Ga$_{2}$Pd$_{2}$U (space group I4/mmm)
functional: LDA
atomic volume: 17.0 Å³/atom